Q: What does ωB97M-V//r2SCAN+rVV10 give for the reaction Al(NMe3)* + NMe3(g) → Al(NMe3)2* at a top Al atom (originally bonded to 6 F) on six-coordinate site of α-AlF3(01-12) (lateral cell area of 1.92 nm²) (remark: not checked against measurements; a state may be metastable)?
A: The ΔE of ligand uptake is 0.25 eV.

Q: What does LAK + Landauer transport give for F at the Σ17 (410)[001] symmetric tilt grain boundary in fcc Cu (substituting for Cu, 3.79 solute atoms per nm²) (remark: the same calculation in r2SCAN missed its lab check on pure metals' clean boundaries; the solute changed the boundary's structure; may not be converged)?
A: The additional specific resistance due to the solute is 0.38 fΩ m², the areal resistance is 0.513 fΩ m², the average reflection probability R is 36.8 % and the Landauer conductance per unit cross-sectional area is 0.7166 ×10¹⁵ S/m².

Task: estimate the HSE06 result for a P vacancy near the interface between HfO2 and In-terminated InP(001) (2.0 Å into the InP from interface 2, the lower cation-terminated (001) face of InP against HfO2, at a site bonded to 4 In) (remark: one site in one model; this method missed its lab check).
Answer: Et − Ev (+3/+1), InP 0.44 eV, (+3/+1) charge transition level below the CBM of InP 0.88 eV, (+3/+1) charge transition level above the VBM of amorphous HfO2 1.98 eV and (+3/+1) charge transition level below the CBM of amorphous HfO2 3.58 eV

Q: What does r2SCAN+rVV10 on rescaled r2SCAN geometries give for O_{i} in W2C [P-31m, trigonal] (lowest-energy site, O coordinated by 4 W and 3 C, relative to gas-phase O2) (remark: not checked against measurements)?
A: The heat of solution without zero-point correction is -0.59 eV and the zero-point-corrected dissolution energy (zero-point term from r²SCAN) is -0.54 eV.

Task: estimate the r²SCAN result for an In atom (bonded to 6 O; 3.26 Å from the defect) at interstitial H (charge -1; as a hydroxyl; nearest metals Zn at 2.5 Å, In at 2.6 Å, In at 2.9 Å, In at 2.9 Å and In at 3.0 Å) in In-Zn-O in the amorphous phase (In:Zn at. ratio 5:1) (remark: not checked against measurements; a learned potential made the glass; it may ionize in a larger cell; metals trap two of the electrons, and in HSE06 such forms are almost never as stable as charge +1; without the cell's charged background, about 0.2 eV higher per unit of positive charge; with the core hole its sign may differ).
Answer: In 1s binding energy shift without final-state effects, relative to the In average in the defect-free film 0.16 eV and initial-state contribution to the In 1s binding energy shift, referenced to the same atom with no defect present 0.20 eV

Q: What does HSE06 on r2SCAN geometries give for an H on metal at interstitial H (charge -1) in amorphous InGaZnO4 (remark: such values missed their lab check, which had only other elements; a learned potential made the glass; some sites aren't minima in HSE06; some sites include a lasting rearrangement of the glass; most sites probably have a lower form)?
A: The arithmetic mean of the ²H C_Q magnitudes at 66 sites is 0.064 MHz, the smallest ²H NMR quadrupolar coupling magnitude C_Q in a set of 66 sites is 0.026 MHz, the maximum magnitude of the ²H quadrupolar coupling constant C_Q over 66 sites is 0.108 MHz, the site-to-site variation in the absolute ²H quadrupole coupling constant C_Q (1σ, 66 sites) is 0.017 MHz and the mean magnitude of the nuclear quadrupole coupling constant C_Q of ²H over the 16 sites bonded to 1 Ga and 1 Zn is 0.068 MHz.

Q: What does HISS give for In on Ga's site next to interstitial N in wurtzite GaN [P63mc] (net spin 1 μB at charge 0 and 0 μB at charge -1) (remark: the pair isn't bound at some charges)?
A: The generalized coordinate change ΔQ, charge states 0/-1 is 2.77 amu^½ Å and the maximum atomic displacement between charge states 0 and -1 is 0.24 Å.

Q: What does RPBE//rev-vdW-DF2 give for the reaction Ni(iPr-amd)2* → Ni(iPr-amd)* + iPr-amd* on Al-terminated NiAl(100) (iPr-amd: N,N'-diisopropylacetamidinate) (remark: the path may rise further; only an estimate, as no saddle converged)?
A: The transition-state energy referenced to the vapour-phase reactant is 1.14 eV.

Q: What does rev-vdW-DF2 give for an ordered monolayer of the phosphonic acid C11H26NO3P (R-PO(OH)2 → RPO3H* + ½ H2, R = 11-aminoundecyl) on clean Rh(111) (1-molecule cell, 4.02 molecules/nm²) (remark: this kind of calculation missed its lab check)?
A: The ML thickness (top atom of uncoated substrate to top atom of film, leaving out H) is 13.1 Å.

Q: What does optB88-vdW//rev-vdW-DF2 give for the reaction Al(CH3)3* → Al(CH3)2* + CH3* on Mo(321) precovered with 7.2 Cl per nm² (1.11 nm² cell) (remark: the same calculation in rev-vdW-DF2 missed its lab check on clean surfaces' barriers; the layer rearranges into a higher form than its reference, and a lower one may exist)?
A: The transition-state energy referenced to the vapour-phase reactant is -0.38 eV.

Task: estimate the optB88-vdW on rev-vdW-DF2 geometries result for an ordered monolayer of the thiol C11H25NS (R-SH → RS* + ½ H2, R = 11-aminoundecyl) on bare TiN(100) (3.2 molecules per nm², 2 per cell) (remark: not checked against measurements; noisy by about 0.05 eV).
Answer: work function of the bare surface 3.19 eV

Q: What does PBEsol ΔSCF on r2SCAN geometries give for the Mg_{Hf}–Mg_{Hf} complex in baddeleyite-type HfO2 (charge -2, atom: Mg with 7 O at 2.02 to 2.33 Å, part of the defect) (remark: such values missed their lab check, which had only other elements; the frozen core may make Mg's shifts 10 to 20% too large)?
A: The Mg 2p core-level binding energy shift relative to substitutional Mg on the Hf site in charge state -2 is 0.24 eV.

Q: What does RPBE//rev-vdW-DF2 give for SiH2I2* dissociation into SiH2I* and I* on the Si-terminated (112) surface of tetragonal WSi2 with 12.9 preadsorbed O atoms per nm² (simulation cell of 1.24 nm² in the surface plane) (remark: the surface itself rearranges; it may split as it lands; may include a further rebuilding of the surface; only an estimate, as no saddle converged; the reactant is unbound in this method, so this means little)?
A: The forward barrier Ea,fwd, referenced to the adsorbed reactant is 1.82 eV.

Task: estimate the r²SCAN result for an In atom (with a share of the trapped electrons; neighbours O at 2.20, 2.28, 2.29, 2.30 and 2.47 Å; nearest metal Zn at 2.68 Å; 2.16 Å from the defect) at an O vacancy holding one H (charge -1; as H on metal; the missing O was bonded to 1 In and 3 Zn; nearest metals Zn at 1.9 Å, Zn at 2.0 Å, Zn at 2.1 Å, In at 2.2 Å and Zn at 3.1 Å) in In-Zn-O in the amorphous phase (In:Zn at. ratio 1:3) (remark: a learned potential made the glass; it may ionize in a larger cell; metals trap two of the electrons, and in HSE06 such forms are almost never as stable as charge +1).
Answer: change in atomic-sphere s occupancy Δns (same atom, with the defect minus without) 0.15

Q: What does r2SCAN+rVV10//rev-vdW-DF2 give for SiH3N(CH3)2(ads) → SiH2N(CH3)2(ads) + H(ads) on iPr-dad-precovered (0.6 nm⁻²) Co/Si-terminated CoSi(100) (1.56 nm² cell, iPr-dad: 1,4-diisopropyl-1,4-diazabutadiene) (remark: the same calculation in rev-vdW-DF2 missed its lab check on clean surfaces' barriers; it may split as it lands; the slab's lower magnetic state isn't used)?
A: The forward barrier Ea,fwd, referenced to the adsorbed reactant is 0.25 eV.

Task: estimate the r²SCAN result for substitutional carbon (C_O) with additional hydrogen near the a-SiO2/a-InGaZnO4 heterointerface (within non-crystalline InGaZnO4, 6.4 Å from interface no. 2) (remark: one site in one model; its depth differs with its charge; this method missed its lab check).
Answer: length of the O-H bond, charge +7 0.999 Å, harmonic O-H stretch frequency at charge +7 3048 cm⁻¹, anharmonic O–H stretch-mode frequency at charge state +7 2677 cm⁻¹, harmonic O-D stretch wavenumber at charge state +7 2219 cm⁻¹ and anharmonic O-D stretch wavenumber at charge state +7 2026 cm⁻¹

Q: What does r2SCAN+rVV10 give for Pca2₁ Hf0.5Zr0.5O2 with 12.5% Y on cation sites, compensated by vacancies on 3.12% of O sites (biaxially strained (+2%) (001) film, single Hf14Zr14Y4O62 SQS, coherent polarization reversal, O-crossing path through Pbcm (cation planes traversed)) (remark: this method missed its lab check; real films switch at far lower fields)?
A: The theoretical intrinsic coercivity from the steepest slope of the polarization-reversal path, forward is 18.0 MV/cm and the intrinsic coercive field from the maximum slope of the switching path, backward is 26.7 MV/cm.

Task: estimate the DD-r2SCAN result for Ti_{Hf} in HfZrO4 [Pc, monoclinic] (spin magnetic moments of 0 and 1 μB in charge states 0 and -1, respectively) (remark: from an extrapolated curve; such barriers missed their lab check, and real ones can be far lower).
Answer: classical electron capture barrier at charge 0 from the configuration coordinate diagram 0.35 eV

Task: estimate the r2SCAN ΔSCF result for a Mo atom (bonded to 1 O at 2.03 Å, 8 Mo at 2.51 to 3.23 Å and 1 Y at 3.56 Å; bonded to the added Y; in the electrode's outer plane) at Y on Hf's site (3.0 Å into the monoclinic HfO2(010) from the electrode's outer plane) in a stack of Mo(110)/m-HfO2(010)/Mo(110) stack with 5.6 extra O atoms per nm² (remark: atoms' shifts narrowly missed their lab check; one small model of the interface; atoms move off their sites).
Answer: ΔBE (Mo 3d, same atom, with defect minus without) -0.13 eV

Task: estimate the r²SCAN result for an O atom (bonded to 2 In and 1 Zn at 1.88 to 2.09 Å) in amorphous In-Zn oxide (In:Zn = 2:1) (defect-free, quenched sample 8) (remark: such values missed their lab check; a learned potential made the glass).
Answer: C_Q (e²qQ/h) of ¹⁷O 4.12 MHz and EFG asymmetry parameter η 0.75

Task: estimate the RPBE result for an isolated Au adatom at the A step of stepped Ag(111) (square microfacet) (remark: the same calculation in r2SCAN+rVV10 missed its lab check on barriers).
Answer: Ed on the upper terrace (hop mechanism) 0.077 eV, hop barrier for an adatom attached at the step's foot, moving along the step 0.275 eV, descent saddle-point energy for the hop mechanism, relative to the upper-edge adsorption site 0.292 eV, additional step-edge barrier for hopping down, taken as descent saddle energy minus terrace saddle energy 0.141 eV, interlayer diffusion barrier by the exchange (push-out) mechanism, from the upper step edge 0.248 eV and ΔEES for the exchange mechanism, ETS(descent) − ETS(terrace) 0.097 eV

Task: estimate the PBEsol with a finer k-mesh on r2SCAN+rVV10 geometries result for the short-circuited Ni/PbZr0.5Ti0.5O3/Ni heterostructure (tetragonal P4mm film, all layers (001)-oriented) (film of 17 cation planes with (Zr,Ti)O2 termination, ordered alloy, fcc Ni strained to match the film, sharp interfaces with a single domain) (remark: the same calculation in HSE06 missed its lab check; carriers spilled into the film in r2SCAN+rVV10, so barriers and fields reflect a pinned band edge, not the interface).
Answer: electron Schottky barrier height with polarization pointing away from the interface 1.25 eV, Schottky barrier for electrons ΦBn (P toward the contact) -0.14 eV, hole barrier Φh at the interface with negative bound polarization charge 1.17 eV and hole Schottky barrier height with polarization pointing toward the interface 2.56 eV

Q: What does PBEsol give for Bi–K co-substituted CaTiO3 perovskite, 1 Bi + 1 K on Ca sites in a 8-f.u. cell (most stable of the arrangements considered, mechanically free, symmetry Pm) (remark: not checked against measurements; functionals give different space groups)?
A: The lowest Γ-point optical phonon frequency (40-atom cell, no LO-TO splitting) is 44 cm⁻¹ and the highest zone-centre optical phonon frequency in the 40-atom cell without LO-TO splitting is 817 cm⁻¹.

Task: estimate the LDA on r2SCAN+rVV10 geometries result for a free-standing (100) film of 6 cation layers cut from polar orthorhombic (Pca21) ZrO2 (polar axis c, 1×2 cell, bare, doped with 1 Al for Zr and 1 F for O per 51 Å² cell, dopants in the outermost cation layer) (remark: not checked against measurements; the doped film is only metastable).
Answer: energy of solution per Al ion, corundum and HF taken up, monoclinic ZrO2 and H2O given off -1.481 eV per Al and Δ(E_vac,near − E_vac,far) on doping (faces near to and far from the dopants) 0.72 eV

Q: What does r²SCAN give for an In atom (neighbours O at 2.13, 2.17, 2.17 and 2.22 Å; H at 1.79 Å; nearest metal In at 3.25 Å; 1.79 Å from the defect) at an O vacancy holding one H (charge -1; as H on metal; the missing O was bonded to 2 In, 1 Ga and 1 Zn; nearest metals Ga at 2.1 Å, In at 2.1 Å, Zn at 2.5 Å, In at 2.5 Å and In at 3.6 Å) in In-Ga-Zn oxide (amorphous, 3:2:1 metal atomic ratio) (remark: such values missed their lab check, which had only other elements; a learned potential made the glass; metals trap two of the electrons, and in HSE06 such forms are almost never as stable as charge +1; includes a lasting rearrangement of the glass)?
A: The C_Q(¹¹⁵In) is 368 MHz and the EFG asymmetry parameter η is 0.62.

Task: estimate the r2SCAN+rVV10//rev-vdW-DF2 result for the surface reaction BH2N(C(CH3)(NCH3))(CH3)(ads) → Me-amd(ads) + BH2(ads) on Co(0001) (Me-amd: N,N'-dimethylacetamidinate) (remark: the same calculation in rev-vdW-DF2 missed its lab check).
Answer: transition-state energy referenced to the vapour-phase reactant -1.71 eV

Q: What does LAK on r2SCAN geometries give for a Ga atom (bonded to 5 O; 3.07 Å from the defect) at interstitial H (charge +1; as a hydroxyl; nearest metals Ga at 2.5 Å, Ga at 2.5 Å, Ga at 2.7 Å, Ga at 2.9 Å and Ga at 3.1 Å) in amorphous Ga2O3 (remark: such values missed their lab check; a learned potential made the glass)?
A: The ⁷¹Ga NMR quadrupolar coupling parameter C_Q is 21.1 MHz.

Q: What does r²SCAN give for an O atom (bonded to 1 Ga and 2 Zn at 1.82 to 1.94 Å) in Ga-Zn-O in the amorphous phase (Ga:Zn at. ratio 1:5) (defect-free quenched configuration #7) (remark: such values missed their lab check; a learned potential made the glass)?
A: The C_Q (e²qQ/h) of ¹⁷O is 4.38 MHz and the EFG asymmetry parameter η is 0.84.

Task: estimate the r2SCAN molecular dynamics result for the recoil ejection of HCl from the surface of reconstructed amorphous SiO2 with free OH, plus 2.8 HCl per nm² (0 K, 1.45 nm² cell, one trajectory, 0.7143 eV kick of HCl as one unit along the outward surface normal, not covalently bound, Cl 1.35 Å beneath the topmost atom) (remark: a learned potential made the glass).
Answer: largest slab-atom displacement at the moment the ejected HCl comes clear 0.21 Å

Q: What does harmonic transition-state theory on RPBE//rev-vdW-DF2 give for the bond scission H2O(a) → OH(a) + H(a) on Ru(10-15) with an ethylbenzene adlayer of 1.8 molecules/nm² (1.69 nm² cell, PhEt: ethylbenzene) (remark: any barrier to entering the layer is left out)?
A: The log₁₀ of the reaction probability per gas-surface collision at 300 °C, without blocking by the layer is -5.1.

Q: What does B3LYP-D4/C-PCM with no outer waters give for [Ag(C2O4)2]³⁻(aq) (roughly T-shaped, singlet, ligand bound by 3 carboxyl O; ligand, in any protonation state: oxalate)?
A: The ZPE is 129.2 kJ mol⁻¹ and the co-ordination number of the silver centre is 3.

Task: estimate the LAK on r2SCAN geometries result for an O atom (bonded to 2 In and 1 Ga; 2.83 Å from the defect) at an O vacancy with one H 3.9 Å away (charge -1; as H on metal; the missing O was bonded to 1 In, 2 Ga and 1 Zn; the metals nearest to the vacant site are Zn at 1.5 Å, Ga at 1.8 Å, Ga at 2.1 Å, Zn at 2.6 Å and In at 3.6 Å) in In-Ga-Zn oxide (amorphous, 2:3:1 metal atomic ratio) (remark: such values missed their lab check; a learned potential made the glass; metals trap two of the electrons, and in HSE06 such forms are almost never as stable as charge +1).
Answer: C_Q (e²qQ/h) of ¹⁷O 5.31 MHz